First-principles data

gas-phase reaction Sn(NH2)3Cl + NH3 → Sn(NH2)4 + HCl by ωB97X-D3(BJ) -> reacting Sn-Cl bond length in reactant 1 2.34 Å, Mayer bond order (MBO) of the reactive Sn–Cl bond in the first reactant 0.93, Sn Hirshfeld charge (first reactant) 0.67 e, length of the hydrogen–nitrogen bond that reacts in the second reactant 1.01 Å, Mayer bond order of the second reactant's reacting hydrogen–nitrogen bond 1.00
SnCl4 + GeH4 → SnHCl3 + GeH3Cl TS (ligand exchange, gas phase), singlet-state reaction by ωB97X-D3(BJ) -> r_Sn–Cl (breaking bond) 2.47 Å, MBO of the breaking Sn–Cl bond 0.64, r_Ge–H (breaking bond) 1.81 Å, MBO of the breaking Ge–H bond 0.40, length of the forming Sn–H bond 1.83 Å, Mayer bond index for the forming Sn-H bond 0.52
the transition state of the gas-phase ligand exchange SnH3Cl + BH3 → SnH4 + BH2Cl, singlet path by ωB97X-D3(BJ) -> r_Sn–Cl (breaking bond) 2.55 Å, MBO of the breaking Sn–Cl bond 0.50, r_B–H (breaking bond) 1.23 Å, MBO of the breaking B–H bond 0.80, length of the forming Sn–H bond 2.27 Å, Mayer bond index for the forming Sn-H bond 0.16
TS for the abstraction SnCl4 + GeH3 → SnCl3 + GeH3Cl in the gas phase, on the doublet potential energy surface by ωB97X-D3(BJ) -> r_Sn–Cl (breaking bond) 2.39 Å, MBO of the breaking Sn–Cl bond 0.81, length of the forming Ge–Cl bond 2.69 Å, Mayer bond index for the forming Ge-Cl bond 0.28